Simulation summary

polar o-phase Hf0.5Zr0.5O2 (Pca2_1) doped with Y on 6.25% of cation sites, with 1.56% of the O sites vacant for charge compensation and a further 3.12% vacant uncompensated, zero stress, one Hf15Zr15Y2O61 special quasirandom structure (SQS) by r2SCAN+rVV10 => effective coordination number (ECN) of O 3.4, average bond length of O 2.137 Å